Calculated properties

- MnFeSe2 (space group P-4m2): r2SCAN+rVV10 DOS within ~0.2 eV of EF 0.470 states/eV per atom, average Fermi velocity 3.631 10⁵ m/s, spin polarization near the Fermi level 2.44 %, maximum local spin moment 2.801 μ_B
- MgHfHg6 (space group P-6m2): PBE DOS within ~0.2 eV of EF 0.493 states/eV per atom
- NaAg2PS4 (space group P-42c): PBE+D4 E_form -0.5 eV per atom
- HfVSe4 (space group Pc), -0.75% equibiaxial strain in (001): LDA DOS within ~0.4 eV of EF 0.450 states/eV per atom, spin polarization near the Fermi level 68.75 %, maximum local spin moment 1.355 μ_B
- ordered Sc0.5Al0.5N (space group R-3m), [11-20] axis strained uniaxially by +3%: PBEsol direction-averaged hole mass mh (harmonic mean) 0.477 mₑ, strain energy per atom 10.24 meV/atom, longitudinal stress in uniaxial tension (+) or compression (−) 10.94 GPa
- α-CsSnI3: HSE06@PBE calculated lowest direct band-gap energy E_dir 0.621 eV
- NiZn5O6 (space group P3m1), (0001)-plane biaxial strain: +2%, cell clamped out of plane: CHGNet 0.3.0 (machine-learned potential) strain energy per atom 8.125 meV/atom, average of the two in-plane principal stresses (tension taken as positive) 5.104 GPa
- Ge2Au2Te5 (space group P3m1), P3m1-ordered, unlike-pair fraction 14%: PET-MAD-S 1.6 (machine-learned potential) E_form 0.0 eV per atom